Simulation summary

Cl4Na2Pd (P4/mmm) by r²SCAN → high-frequency dielectric constant 2.94, lowest optic-mode frequency ω_opt,min -34 cm-1, highest optical phonon frequency for q → 0 including the nonanalytic term 347 cm-1
MoTeO6 (P-1) by r²SCAN → high-frequency dielectric constant 5.46, lowest optic-mode frequency ω_opt,min 83 cm-1, highest optical phonon frequency for q → 0 including the nonanalytic term 1031 cm-1, maximum refractive index n over all polarization directions 2.43, largest principal component of the Born dynamical charge on molybdenum 8.42 e
Li2MgO4Si (I-4) by HSE → high-frequency dielectric constant 2.54, frequency of the softest optical mode at the Brillouin-zone center 258 cm-1, highest optical phonon frequency for q → 0 including the nonanalytic term 1012 cm-1
AsBaHMg (P3m1) by r²SCAN → high-frequency dielectric constant 7.18, frequency of the softest optical mode at the Brillouin-zone center 96 cm-1, highest optical phonon frequency for q → 0 including the nonanalytic term 1074 cm-1, mean polar phonon frequency 121 cm-1